| Crystal | Case | Method | Remark | Segregation energy from its most stable site in bulk Mo (negative if bound) (most stable site) [eV] |
|---|---|---|---|---|
| magnesium in the core of the Σ = 19 (116)[1-10] symmetric tilt CSL boundary in bcc molybdenum | solute coverage 1.63 atoms/nm² | RPBE | the same calculation in r2SCAN missed its lab check | -0.94 |